DFT results

Au$_2$RhIr$_3$La$_4$ [No. 8] by DFT-PBEsol → heat of formation -0.6 eV atom⁻¹
MnTl$_2$Cl$_2$Br$_4$ [No. 139], neutral Cl on the Mn site (Cl$_{Mn}$), 36-atom host supercell by DFT-HSE06 (remark: doubtful: the cell's symmetry or starting geometry may have kept it from a lower structure) → computed energy separation between the highest filled and lowest empty states 0.000 eV
full-Heusler Pd$_2$MgSb, (110) face, 9.1 Å thick film by DFT (LDA) → computed energy gap 0.0 eV
InCuPdTi [No. 216], (110) face, 4.4 Å thick film by DFT-PBEsol → WF 4.4 eV
L12 Rh$_3$Ta, (111) face, 17.8 Å thick film by DFT-PBEsol → WF 5.0 eV
marcasite-type RuN$_2$, (100) face, 10.2 Å thick film by DFT-HSE06 → computed energy gap 0.0 eV
Sc$_6$Te$_3$SeS$_2$ [No. 12] by DFT-r2SCAN → D(E) averaged from about 0.4 eV below to about 0.4 eV above E$_F$ 0.469 states/eV per atom
Al$_3$Ni$_2$Nb [No. 123], (110) face, 8.1 Å thick film by WC → computed energy gap 0.0 eV
BiNi$_2$ZrSc$_4$ [No. 69], substitutional Sn impurity at the Bi site (Sn$_{Bi}$), 1 of 4 replaced by DFT-r2SCAN → substitutional energy 0.0 eV
HfCo$_2$Si$_2$ [No. 139], substitutional Bi impurity at the Si site (Bi$_{Si}$), 1 of 10 replaced by BLYP → D(E) averaged from about 0.4 eV below to about 0.4 eV above E$_F$ 0.621 states/eV per atom
Mo$_7$Ta [No. 123], neutral Ta vacancy (V$_{Ta}$), 32-atom supercell, Ta-rich conditions by r2SCAN+SOC (remark: doubtful: it includes the strain energy of another functional's geometry) → ΔE$_f$ 4.1 eV
lambda-MnO$_2$, neutral Mn vacancy (V$_{Mn}$), 24-atom host supercell by DFT-PBEsol (remark: not the ground state) → net spin magnetisation per cell 17 μB, largest local magnetic moment (spin contribution) 2.481 μB